First-principles data

| Formula | Space group | Functional | Result |
|---|---|---|---|
| Cu4Sn2S5 | R-3m | DFT-r2SCAN | states at Fermi level with spin-orbit coupling 0.50 per eV per atom |
| tetragonal CuPd9Hf2 | P4/mmm | DFT-r2SCAN | states at Fermi level with spin-orbit coupling 0.50 per eV per atom |
| tetragonal Ga3Ir4La2Ge | P-4m2 | DFT-r2SCAN | states at Fermi level with spin-orbit coupling 0.52 per eV per atom |
| hexagonal Zn3Ir2NiZr3 | P-62m | DFT-r2SCAN | states at Fermi level with spin-orbit coupling 0.59 per eV per atom; cohesive energy with spin-orbit coupling 4.93 eV/atom |